Calculated properties

rhombohedral Ag$_{3}$Cl$_{4}$ [R-3m]
functional: r2SCAN+rVV10
calculated density: 5.03 g/cc
cohesive energy of the solid: 2.72 eV atom⁻¹
N(E$_{F}$): 0.962 per eV per atom

orthorhombic Cd$_{3}$BeO$_{4}$ [Pmn2$_{1}$], H at an interstitial site
functional: derived from HSE06, and from a hydrogen-like model (on r2SCAN's band mass), and from the study of a defect (r2SCAN, against HSE06's band edges)
ΔE$_{f}$(H⁺) for E$_{F}$ at the donor level of hydrogen: 0.47 eV

monoclinic Ba$_{2}$Pd$_{3}$PtTl$_{2}$In$_{2}$ [C2]
functional: r²SCAN
calculated density: 9.35 g/cc
ΔE vs. competing phases: 22 meV/atom
cohesive energy of the solid: 3.72 eV atom⁻¹
N(E$_{F}$): 0.57 per eV per atom

orthorhombic CsKPd [Pnma]
functional: r²SCAN
ΔE$_{f}$: 0.05 eV atom⁻¹

orthorhombic Fe$_{7}$N$_{2}$ [C222$_{1}$], H at an interstitial site
functional: r²SCAN
E$_{b}$ of one added H atom: -0.19 eV
effective volume of one added hydrogen atom: 1.6 Å^3
change in total magnetic moment of the cell on adding one H atom: 0.06 μB
total moment difference M$_{tot}$(host) − M$_{tot}$(host + one H atom): -0.06 μB

Bi3Sb5O12 [I-43m]
functional: r2SCAN+rVV10
modulus of elasticity in shear: 35 GPa
modulus of elasticity: 88 GPa

hexagonal ThFeAl [P-62m]
functional: r²SCAN
calculated density: 8.72 g/cc
ΔE vs. competing phases: 66 meV/atom
cohesive energy of the solid: 4.92 eV atom⁻¹
N(E$_{F}$): 0.61 per eV per atom

trigonal Pb$_{6}$Sc$_{7}$Hf$_{8}$N$_{12}$ [P-3m1], (0001) surface
functional: r²SCAN
work function Φ: 4.40 eV

cubic CaMg$_{26}$O$_{27}$ [Fm-3m]
functional: r2SCAN+rVV10
STH binding energy: 0.54 eV
energy of the self-trapped hole level above the valence band maximum: 1.53 eV

tetragonal TiTe$_{4}$ [P4/mcc]
functional: HSE06
calculated E$_{g}$: 0.00 eV

hexagonal Al$_{2}$C [P6$_{3}$/mmc], H at an interstitial site
functional: a hydrogen-like model (on r2SCAN's band mass)
remark: a hydrogen-like estimate
donor ionisation energy (E$_{C}$ − E$_{D}$): 0.01 eV
depth of the deepest CTL from the closest band edge: 0.01 eV

Ni6Pt [C2/m]
functional: r²SCAN
modulus of elasticity in shear: 97 GPa
modulus of elasticity: 253 GPa

AlNb3O6 [P6322]
functional: r²SCAN
calculated density: 6.08 g/cc
cohesive energy of the solid: 6.70 eV atom⁻¹

orthorhombic ScMg$_{2}$Ni [Cmcm]
functional: r²SCAN
mean atomic volume: 19.5 Å3/atom

hexagonal LiCdAlF$_{6}$ [P6$_{3}$22]
functional: r2SCAN+rVV10
calculated density: 4.30 g/cc
ΔE vs. competing phases: 12 meV/atom
cohesive energy of the solid: 4.63 eV atom⁻¹

KLuZrO4 [P-421m]
functional: HSE06
calculated minimum direct energy gap: 5.19 eV